harmonic transition-state theory on r2SCAN+rVV10//rev-vdW-DF2 predicts that the reaction CpH* → (Cp)* + H* on Al/Cu-terminated θ-CuAl2(101) (remark: the same calculation in rev-vdW-DF2 missed its lab check on barriers) has a log10 of the forward rate constant in s⁻¹ (200 °C) of 8.9, a log10 of the forward rate constant in s⁻¹ (300 °C) of 9.9, a log10 of the forward rate constant in s⁻¹ (400 °C) of 10.6, a log10 of the backward rate constant in s⁻¹ (300 °C, per site at unit coverages) of 3.6 and a log10 of the reaction probability per collision from the gas (300 °C) of -0.4.
harmonic transition-state theory on r2SCAN+rVV10//rev-vdW-DF2 predicts that the reaction Ru(C2H5)Cp(CO)2* → Ru(cyclo[CCHCHCHCH])(C2H5)(CO)2* + H* on Ru(10-15) precovered with 11.8 H per nm² (slab area 1.69 × 10⁻¹⁴ cm² per cell) (remark: the same calculation in rev-vdW-DF2 missed its lab check on clean surfaces' barriers; only an estimate, as no saddle converged; may be too fast, as any rise to the separated fragments isn't counted) has a log10 of the forward rate constant in s⁻¹ (200 °C) of 7.5, a log10 of the forward rate constant in s⁻¹ (300 °C) of 8.3, a log10 of the forward rate constant in s⁻¹ (400 °C) of 8.9 and a log10 of the reaction probability per collision from the gas (300 °C, if the layer doesn't block it) of 0.0.
harmonic transition-state theory on rev-vdW-DF2 gives the reaction MoO2I2* → MoO2I* + I* on Mo(321) precovered with 10.8 O per nm² (1.11 nm² cell) (remark: this method missed its lab check on clean surfaces' barriers; the layer rearranges into a higher form than its reference, and a lower one may exist; it may split as it lands; may be too fast, as any rise to the separated fragments isn't counted) a log10 of the forward rate constant in s⁻¹ (200 °C) of 8.0, a log10 of the forward rate constant in s⁻¹ (300 °C) of 8.8 and a log10 of the forward rate constant in s⁻¹ (400 °C) of 9.4.
harmonic transition-state theory on RPBE//rev-vdW-DF2 predicts that the reaction CH2C(CH)CH2* → CH2C(C)CH2* + H* on Al-terminated NiAl(100) (remark: an H atom lies under the surface at this top, so a lower path may exist; a much lower path may exist) has a log10 of the forward rate constant in s⁻¹ (200 °C) of -5.8, a log10 of the forward rate constant in s⁻¹ (300 °C) of -2.5, a log10 of the forward rate constant in s⁻¹ (400 °C) of -0.2 and a log10 of the backward rate constant in s⁻¹ (300 °C, per site at unit coverages) of 0.7.